DFT results

With rVV10, we obtain for Ag1 Ge1 S2 Se1 (C2/m) a mean interatomic distance between silver and its 4 nearest neighbouring atoms of 2.592 Å.
Calculations on Ag3 Cu1 Se6 Si2 (P1) with HSE06 yield a mean interatomic distance between silver and its 4 nearest neighbouring atoms of 2.669 Å.
With PBEsol, we obtain for Sr2AgAuCu2Si4 (C222) a mean interatomic distance between silver and its 4 nearest neighbouring atoms of 2.516 Å.
With HSE06, we obtain for Ag2 S1 Si1 Te3 Zn1 (Cm) a mean interatomic distance between silver and its 4 nearest neighbouring atoms of 2.733 Å.
Calculations on Ag1 B2 Cu1 Se4 (P-1) with r²SCAN yield a mean interatomic distance between silver and its 4 nearest neighbouring atoms of 2.749 Å.
With r²SCAN, we obtain for Ag1 Se2 Y1 (C2/m) a mean interatomic distance between silver and its 4 nearest neighbouring atoms of 2.699 Å.
With r²SCAN, we obtain for Ag2 Cd1 S1 Sn1 Te3 (Cm) a mean interatomic distance between silver and its 4 nearest neighbouring atoms of 2.729 Å.
With HSE06, we obtain for Ag1 Cd4 Ga2 Na1 Se8 (Pm) a mean interatomic distance between silver and its 4 nearest neighbouring atoms of 2.703 Å and a mean interatomic distance between sodium and its 4 nearest neighbouring atoms of 2.815 Å.